1. La6UO12 (space group R-3), neutral H in an interstitial position (H_i), 38-atom supercell: GAM total magnetic moment per cell 1 μB, maximum local spin moment 0.669 μB
2. Mg4TiSiO8 (space group C2/m), Al substituting for Si, 1 in 4: DD-PBE0 total magnetic moment per cell 1 μB